Calculated properties

r2SCAN+rVV10 predicts that a free-standing (1̄11) slab of monoclinic (P21/c) HfO₂ with 3 cation layers (in-plane lattice constants optimized, areas taken before relaxation, unpassivated) (remark: not checked against measurements) has a separation of cation layers 1 and 2 (layer 1 outermost, mean of the two faces) of 3.183 Å.

r2SCAN+rVV10 predicts that a Pca2_1 ZrO₂ (101) slab in vacuum (8 cation layers) (clean slab at +3% equibiaxial strain, polar axis along [001]) (remark: not checked against measurements; it may have no barrier to the lower form; only metastable) has an out-of-plane distance between metal-ion layers 1 and 2, numbered from the positively poled face of 1.265 Å, an out-of-plane distance between metal-ion layers 2 and 3, numbered from the positively poled face of 2.078 Å, an out-of-plane distance between metal-ion layers 3 and 4, numbered from the positively poled face of 1.626 Å, an out-of-plane distance between metal-ion layers 4 and 5, numbered from the positively poled face of 1.856 Å, an out-of-plane distance between metal-ion layers 5 and 6, numbered from the positively poled face of 1.713 Å and an out-of-plane distance between metal-ion layers 6 and 7, numbered from the positively poled face of 1.801 Å.

r2SCAN+rVV10 gives an unsupported 8-cation-layer Hf₀.₅Zr₀.₅O₂ (100) slab cleaved from the centrosymmetric orthorhombic Pbcn phase (clean slab, Hf and Zr on alternating planes, indexed to a 4.9 × 5.7 × 5.2 Å bulk cell) (remark: not checked against measurements) a separation of cation layers 1 and 2 (layer 1 outermost, mean of the two faces) of 2.452 Å, a separation of cation layers 2 and 3 (layer 1 outermost, mean of the two faces) of 2.484 Å, a separation of cation layers 3 and 4 (layer 1 outermost, mean of the two faces) of 2.473 Å and a separation of cation layers 4 and 5 (layer 1 outermost, mean of the two faces) of 2.477 Å.